Calculated properties

Within r2SCAN, ZnIn₂Ga₂ in R3̄m is found to have a density of states at the Fermi level of 0.40 per eV per atom. Nb₂Cr₄Zn₃C₃ in C2/c was studied in r2SCAN, where its density of states at the Fermi level equals 0.25 per eV per atom. MgHfCoIr in F-43m was studied in r2SCAN, where its density of states at the Fermi level equals 0.36 per eV per atom. CoNb₄Te₄ in Pbam was studied in r²SCAN+rVV10, where its density of states at the Fermi level equals 0.48 per eV per atom. Within r2SCAN, TaMo in Pm-3m is found to have a density of states at the Fermi level of 0.57 per eV per atom. MnV2Te4 in C2/m was studied in r2SCAN, where its density of states at the Fermi level equals 0.27 per eV per atom. Within r2SCAN, Co₂Ru₂Ir₅ in P1̄ is found to have a density of states at the Fermi level of 1.06 per eV per atom. Mg₂CuAl in P4mm was studied in r2SCAN, where its density of states at the Fermi level equals 0.33 per eV per atom. Ba₂Au₆InGa in C2/m was studied in r2SCAN, where its density of states at the Fermi level equals 0.34 per eV per atom. Within r2SCAN, SrCaCuGe₃ in Fmmm is found to have a density of states at the Fermi level of 0.14 per eV per atom. Within r²SCAN+rVV10, KGaSb in Pmmn is found to have a density of states at the Fermi level of 0.19 per eV per atom. Within r²SCAN+rVV10, Cs2Lu7CCl18 in R-3 is found to have a density of states at the Fermi level of 0.36 per eV per atom.